[r²SCAN+rVV10] monoclinic MoPt2Se4Te2 (C2/m, No. 12): bulk modulus = 46 GPa
[DFT (PBEsol)] Si3GeSn2 (P3m1): bulk modulus = 65 GPa
[PET-MAD-S 1.6 (machine-learned potential)] tetragonal Ti4VPd3 (P4/mmm, No. 123): bulk modulus = 142 GPa
[MACE-MPA-0+D3(BJ) (machine-learned potential)] rhombohedral Ba3SrO3 (R3m, No. 160): bulk modulus = 27 GPa
[DFT (PBEsol)] tetragonal ScAgAu (I4mm, No. 107): bulk modulus = 121 GPa
[MACE-MPA-0 (machine-learned potential)] orthorhombic Co2Ni2Ga3Hg (Fmmm, No. 69): bulk modulus = 150 GPa
[MACE-MPA-0 (machine-learned potential)] orthorhombic TaMoCN (Imm2, No. 44): bulk modulus = 369 GPa
[SevenNet-0 (machine-learned potential)] orthorhombic TaWNb (Amm2, No. 38): bulk modulus = 238 GPa
[DFT (PBEsol)] cubic TiV3Ru4 (Im-3m, No. 229): bulk modulus = 261 GPa
[SevenNet-l3i5+D3(BJ) (machine-learned potential)] triclinic RbScZnBr3Cl3 (P1, No. 1): bulk modulus = 17 GPa
[DFT (PBEsol)] orthorhombic RbYLuF7 (Amm2, No. 38): bulk modulus = 62 GPa
[PET-OMAD-S (machine-learned potential)] tetragonal MoCuPt (I4mm, No. 107): bulk modulus = 222 GPa
[DFT (PBEsol)] Zn2Cd2SeTe3 (C2): bulk modulus = 48 GPa
[DFT (PBEsol)] monoclinic Y2Se3 (C2/c, No. 15): bulk modulus = 47 GPa
[DFT (PBEsol)] trigonal LiZnBiF6 (P3, No. 143): bulk modulus = 60 GPa
[DFT (PBEsol)] orthorhombic ordered Cs0.6Li0.4I (Imm2, No. 44): bulk modulus = 13 GPa
[DFT (PBEsol)] hexagonal BaO (P63/m, No. 176): bulk modulus = 38 GPa [expt.: BaO (Fm-3m): bulk modulus 74.06 GPa (298 K, isothermal)]
[MACE-MPA-0 (machine-learned potential)] TaAuZn2 (Fm-3m): bulk modulus = 131 GPa
[PET-OMat-S (machine-learned potential)] rhombohedral CoPbF6 (R-3, No. 148): bulk modulus = 18 GPa
[PET-OMat-S (machine-learned potential)] orthorhombic In2TlAl2Sb5 (Imm2, No. 44): bulk modulus = 40 GPa
[DFT (LDA)] cubic In3BN4 (P-43m, No. 215): bulk modulus = 182 GPa
[DFT (PBEsol)] trigonal HfWTiN3 (P-3m1, No. 164): bulk modulus = 316 GPa
[DFT (PBEsol)] trigonal NaGaSe2 (P-3m1, No. 164): bulk modulus = 48 GPa
[MACE-MPA-0 (machine-learned potential)] cubic Cs2KRhH6 (Fm-3m, No. 225): bulk modulus = 29 GPa
[PBEsol+U] cubic Zn6SnO8 (Fm-3m, No. 225): bulk modulus = 152 GPa
[DFT (PBEsol)] rhombohedral HgBiP (R3m, No. 160): bulk modulus = 27 GPa
[DFT (PBEsol)] trigonal LaTiNi2Ge2 (P-3m1, No. 164): bulk modulus = 124 GPa
[hybrid DFT (HSE06)] monoclinic Sc3Se2Te2 (C2/m, No. 12): bulk modulus = 49 GPa
[DFT (LDA)] triclinic HgGaAlS3Se (P1, No. 1): bulk modulus = 46 GPa
[DFT (PBEsol)] YPdP (F-43m): bulk modulus = 114 GPa
[DFT (PBEsol)] monoclinic KAgCdS2 (P2/c, No. 13): bulk modulus = 21 GPa
[PET-OMat-S (machine-learned potential)] Cs2AuScH6 (Cm): bulk modulus = 12 GPa